Q: What does r2SCAN+rVV10 give for substitutional Fe on the Pt site (next to 8 Co, 2 Nb and 2 Ti) in monoclinic Ti2NbCo6Pt3 (space group Pm, monoclinic) (1 of 6 replaced) (remark: doubtful: it includes the strain energy of another functional's geometry)?
A: The substitution energy is -0.01 eV.

Q: What does optB88-vdW give for substitutional Bi on the Ba site (10-fold site) in monoclinic BaIrO3 (space group C2/c, monoclinic) (1 of 6 replaced) (remark: doubtful: it includes the strain energy of another functional's geometry)?
A: The substitution energy is 4.99 eV.

Q: What does GGA-PBEsol give for substitutional Te on the Cl site in a sheet of HfS2Cl2 (1 of 12 replaced)?
A: The substitution energy is 2.92 eV.

Q: What does r2SCAN+D3(BJ) give for substitutional La on the Y site in orthorhombic YTaN2 (space group Pnma, orthorhombic) (1 of 8 replaced)?
A: The substitution energy is 1.16 eV.

Q: What does r2SCAN+rVV10 give for Ag substituting for Pt in MgPt2In (space group P4/mmm) (1 in 16)?
A: The substitution energy is 1.47 eV.

Q: What does SevenNet-l3i5 (machine-learned potential) give for substitutional B on the C site in hexagonal Zr2TiC (space group P-6m2, hexagonal) (1 of 8 replaced)?
A: The substitution energy is 1.13 eV.

Task: estimate the mBEEF result for substitutional C on the N site (3-fold site) in hexagonal BaHf3N4 (space group P63/mmc, hexagonal) (1 of 24 replaced) (remark: doubtful: it includes the strain energy of another functional's geometry).
Answer: substitution energy 2.33 eV

Task: estimate the r2SCAN+rVV10 result for Rh substituting for Cu in chalcopyrite CuGaS2 (space group I-42d) (1 in 8).
Answer: substitution energy 1.78 eV

Task: estimate the r²SCAN result for Bi substituting for Si (next to 2 C) in SnSi4C2Ge3 (space group Cm) (1 in 12).
Answer: substitution energy 1.19 eV

Q: What does MACE-MPA-0 (machine-learned potential) give for substitutional Au on the Pt site (12-fold site) in tetragonal Ti5Pt3 (space group P-4m2, tetragonal) (1 of 12 replaced)?
A: The substitution energy is 1.18 eV.

Task: estimate the r2SCAN+rVV10 result for Cd substituting for Al (site 2 of 2) in InGaAlSb3 (space group Pm) (1 in 4).
Answer: substitution energy 0.70 eV

Q: What does MACE-MPA-0+D3(BJ) (machine-learned potential) give for substitutional K on the Cs site in tetragonal Cs2PtF4Cl2 (space group I4/mmm, tetragonal) (1 of 8 replaced)?
A: The substitution energy is 0.26 eV.

Q: What does r²SCAN give for substitutional Se on the Pt site in rhombohedral PtTe (space group R-3m, rhombohedral) (1 of 14 replaced) (remark: doubtful: it includes the strain energy of another functional's geometry)?
A: The substitution energy is 1.37 eV.

Task: estimate the r2SCAN+rVV10 result for substitutional Li on the Mn site in B2 NiMn (1 of 16 replaced).
Answer: substitution energy 0.52 eV

Task: estimate the WC result for substitutional Si on the Cu site (site 2 of 2) in famatinite-type Cu3SbSe4 (1 of 24 replaced) (remark: doubtful: it includes the strain energy of another functional's geometry).
Answer: substitution energy -0.11 eV

Task: estimate the HSE06 result for substitutional Cl on the Br site in tetragonal Fr2LuAgBr6 (space group I4/mmm, tetragonal) (1 of 18 replaced) (remark: doubtful: it includes the strain energy of another functional's geometry).
Answer: substitution energy -0.36 eV

Task: estimate the GGA-PBEsol result for substitutional As on the Sb site in tetragonal Ga2SbS4 (space group I4/m, tetragonal) (1 of 4 replaced).
Answer: substitution energy 0.51 eV

Task: estimate the r²SCAN result for substitutional W on the Zn site (site 1 of 2) in 4H-ZnS (1 of 16 replaced).
Answer: substitution energy 4.75 eV

Task: estimate the GGA-PBEsol result for P substituting for B in Nb3Ru5B2 (space group P4/mbm) (1 in 8) (remark: doubtful).
Answer: substitution energy 0.56 eV

Task: estimate the PET-OMat-S (machine-learned potential) result for substitutional S on the P site in rock-salt YP (1 of 16 replaced).
Answer: substitution energy -1.45 eV

Q: What does r²SCAN give for Se substituting for Te in Cd3ZnS3Te (space group R3m) (1 in 4)?
A: The substitution energy is -0.66 eV.

Task: estimate the r²SCAN result for Cd substituting for Mg (next to 12 Mg) in Mg7Sb (space group Fm-3m) (1 in 28).
Answer: substitution energy -0.46 eV

Task: estimate the r2SCAN+SOC result for substitutional Cd on the In site in tetragonal BaMgPt2In (space group I-4m2, tetragonal) (1 of 5 replaced).
Answer: substitution energy 0.49 eV

Task: estimate the GGA-PBEsol result for substitutional Ru on the Ir site in tetragonal Mn2IrCo2PtAl2 (space group P-4m2, tetragonal) (1 of 4 replaced).
Answer: substitution energy 0.55 eV